First-principles data

the elementary step SiBr3CH3* → SiBr2CH3* + Br* on Si-terminated MoSi2(10-11) (hexagonal phase) was studied in harmonic transition-state theory on RPBE//rev-vdW-DF2 (remark: the surface itself rearranges; the reactant is unbound in this method, so this means little), where its log10 of the forward rate constant in s⁻¹ (200 °C) equals 0.9, its log10 of the forward rate constant in s⁻¹ (300 °C) equals 2.9 and its log10 of the forward rate constant in s⁻¹ (400 °C) equals 4.3. Within harmonic transition-state theory on RPBE//rev-vdW-DF2, the reaction hfac* → CF3C(O)CC(CF3)O* + H* on Ir(100) (hfac: hexafluoroacetylacetonate) is found to have a log10 of the forward rate constant in s⁻¹ (200 °C) of 5.1, a log10 of the forward rate constant in s⁻¹ (300 °C) of 6.6, a log10 of the forward rate constant in s⁻¹ (400 °C) of 7.6 and a log10 of the backward rate constant in s⁻¹ (300 °C, per site at unit coverages) of 4.7.